First-principles data

## Hg0.125Zn0.625Cd0.25S/ZnSe on Cd0.0625Mg0.9375S(001)
HSE06+SOC results
conduction band offset of ZnSe with respect to Hg₀.₁₂₅Zn₀.₆₂₅Cd₀.₂₅S: 0.440 eV
valence band offset of Hg₀.₁₂₅Zn₀.₆₂₅Cd₀.₂₅S with respect to ZnSe: -0.435 eV
calculated band gap of Hg₀.₁₂₅Zn₀.₆₂₅Cd₀.₂₅S: 2.301 eV
calculated band gap of ZnSe: 2.307 eV

## β-Ga₂O₃–β-(AlₓGa₁₋ₓ)₂O₃ (x = 0.625) heterointerface (substrate: β-Al₀.₂₅Ga₁.₇₅O₃(−201))
a dielectric-dependent hybrid+SOC results
conduction band offset of β-Al₁.₂₅Ga₀.₇₅O₃ with respect to β-Ga₂O₃: 1.054 eV
calculated band gap of β-Ga₂O₃: 5.118 eV
calculated band gap of β-Al₁.₂₅Ga₀.₇₅O₃: 6.442 eV